1. clean C54 TiSi2(001) surface, surface Ti atom (bonded to H and 8 Si, and to Se of the adsorbate; level with the adsorbate-free surface's top heavy atom) beside reacted H2Se (split into HSe (on Si and Ti) and H (on Si and Ti)), adsorbed at a surface density of 0.64 × 10¹⁴ per cm²: r2SCAN ΔSCF on r2SCAN+rVV10 geometries (remark: its lab check passed, but had no case like this; the thin slab distorts; the surface is metastable, as it has a lower form; its calibration, in a metal, may not carry over; other products may be lower) BE(Ti 2p3/2) relative to the Fermi edge with single-line experimental calibration 453.98 eV
2. hydroxylated anatase TiO2(001) slab with 4.7 terminally bound OH per nm² of surface, Ti atom (in C12H30N3Ti; bonded to 3 N, and to O of the surface) of the adsorbed product of the step O-H* + Ti(NEt2)4 → O-Ti(NEt2)3* + HNEt2, adsorbed at a surface density of 0.78 × 10¹⁴ per cm²: HSE06 ΔSCF on r2SCAN+rVV10 geometries (remark: its lab check passed, but had no case like this; the real surface's full reconstruction is left out; its calibration, in a metal, may not carry over; the product may have lower forms; less sure for a transition metal in a compound) BE(Ti 2p3/2) relative to E_vac of the surface prior to adsorption (single-line experimental calibration) 460.75 eV